Formula & Space group & System & Method & Remark & Result \\
\hline
cubic FeGa & Pm$\bar{3}$m & on the lattice of AgGa & GGA-PBEsol & - & net magnetic moment 1.25 μB/atom \\
Pd8Ni3Pt & P1 & +0.8% uniaxial strain along [100] & PET-OMat-S (machine-learned potential) & - & energy relative to the unstrained cell 0.175 meV/atom; uniaxial stress, positive in tension 0.457 GPa \\
AgInTe2 & Pna21 & - & mBJ & - & median energy of the optical transitions 4.273 eV \\
tetragonal Hf$_2$MoPt & P4/mmm & - & optB88-vdW & - & density of states within about 0.2 eV of the Fermi level 0.693 states/eV per atom; mean Fermi velocity 4.042 10⁵ m/s; shear modulus (Hill average) 65.64 GPa; Young's modulus (Hill average) 175.0 GPa; elastic constant C11 272.5 GPa; elastic constant C12 141.8 GPa \\
HP1-silicon disulfide & - & -2.4% uniaxial strain along [001] & rev-vdW-DF2 & - & hole mass (harmonic mean over directions) 1.270 m_e; energy relative to the unstrained cell 2.144 meV/atom; uniaxial stress, positive in tension -1.203 GPa \\
tetragonal CoInPt$_6$ & P4/mmm & -1% biaxial strain in the (001) plane & r²SCAN & not the ground state & density of states within about 0.2 eV of the Fermi level 0.750 states/eV per atom; spin polarisation near the Fermi level 3.25 %; largest spin moment on one atom 2.352 μB; energy relative to the unstrained cell 2.780 meV/atom; mean in-plane stress, positive in tension -2.872 GPa \\
tetragonal N$_5$Sr$_2$Zr$_2$ & P4/mmm & - & DFT-LDA & - & density of states within about 0.2 eV of the Fermi level 0.532 states/eV per atom; shear modulus (Hill average) 37.77 GPa; Young's modulus (Hill average) 103.1 GPa; elastic constant C11 191.1 GPa; elastic constant C12 112.5 GPa; elastic constant C13 96.95 GPa \\
monoclinic ordered In$_{0.25}$Sc$_{0.125}$Al$_{0.625}$N & Cm & - & r²SCAN & - & static dielectric constant 9.9 \\
cubic gadolinium gallium garnet (Gd$_3$Ga$_5$O$_{12}$) & Ia$\bar{3}$d & - & mTASK & - & net magnetic moment 1.05 μB/atom \\
monoclinic ordered ZnSe$_{0.125}$S$_{0.375}$Te$_{0.5}$ & C2 & - & r²SCAN & - & volume 24.1 Å³/atom \\
Si2BGe & C2/m & - & HSE & doubtful: it includes the strain energy of another functional's geometry & formation energy 1.00 eV/atom \\
monoclinic Li$_2$Na$_2$O$_4$Ta & C2/m & - & GGA-PBEsol & - & formation energy -2.10 eV/atom \\